Calculated properties

KCmS4 (space group P4/nbm) / r2SCAN meta-GGA / average volume per atom: 24.0 Å3/atom
AgAu5Sb (space group P4/mmm) / r2SCAN meta-GGA / average volume per atom: 19.6 Å3/atom